Computed values

Task: estimate the r2SCAN result for SrPbTi2O6 in I-42m (remark: doubtful).
Answer: me* 0.67 m_e

Task: estimate the SevenNet-0 (machine-learned potential) result for a neutral O interstitial (Oᵢ) in 9R-zinc sulfide in R3m (24-atom cell, S-rich).
Answer: defect formation enthalpy ΔHf 0.21 eV

Q: What does PBEsol give for the (10-11) surface of RhPd in R-3m (9.3 Å film)?
A: The surface energy γ is 2.18 J m⁻².

Task: estimate the PBEsol result for the (010) surface of W3Ge2Si4 in C2/m (9.2 Å film).
Answer: DOS within ~0.2 eV of EF 0.527 states/eV per atom

Q: What does HSE06 give for a two-dimensional crystal of 1T-hafnium diselenide in P3̄m1 (2 layers)?
A: The calculated bandgap energy is 1.12 eV.
When bulk HfSe2 (CdI2 type, P-3m1) is measured, the band gap is 1.13 eV (indirect, optical absorption).

Task: estimate the WC result for the (010) surface plane of SiGe₂N₄ in P2₁/m (4.5 Å film).
Answer: valence band maximum below the vacuum level 5.96 eV

Q: What does PET-OMat-S (machine-learned potential) give for Sn₃SiGe₄ in P4̄3m?
A: The atomic volume is 27.8 A^3/atom.

Q: What does PBE+D3(BJ) give for a two-dimensional crystal of Mo₂S₃Te in Cm (1 layer)?
A: The mh* (harmonic average over directions) is 1.860 m_e.